According to one-shot HSE06 on r2SCAN+rVV10 orbitals and geometries, an unsupported (100) nanosheet comprising 6 cationic layers of orthorhombic Pca21-ZrO₂ (substitutions of 2 N for 3 O on both sides, 1 per 26 Å² cell on each, polar c-axis) (remark: not checked against measurements; the k-mesh can miss a band edge) has an electron affinity (from the bulk band edge, mean of both faces) of 3.14 eV.
According to HSE06 on r2SCAN+rVV10 geometries, a free-standing (011) film of 8 cation layers cut from polar orthorhombic (Pca21) Hf0.5Zr0.5O2 (polar axis c, Hf and Zr in alternate planes, at -3% biaxial strain, bare) (remark: not checked against measurements; it may have no barrier to the lower form; only metastable; the k-mesh can miss a band edge) has an electron affinity (from the bulk band edge, polarization's positive face) of 1.45 eV and an electron affinity (from the bulk band edge, polarization's negative face) of 3.09 eV.